At the ωB97M(2) with measured sublimation enthalpies level, the reaction MoHCp(CO)3(g) + 1/12 (CH3)3CNH2(g) → Mo(s) + 5/3 CH2CHCCH(g) + 1/12 CH3CN(g) + 3/2 CO2(g) (remark: the same calculation in ωB97M-V missed its lab check) shows a Δ_rH(298 K) of 2.96 eV.
According to ωB97M-V with measured sublimation enthalpies, the reaction Ru(cymene)(tmm)(g) + 2 (CH3)3CNH2(g) → Ru(s) + 10 C2H4(g) + 2 HCN(g) (cymene: p-cymene, tmm: trimethylenemethane) (remark: this method missed its lab check) has a Δ_rH(298 K) of 8.87 eV.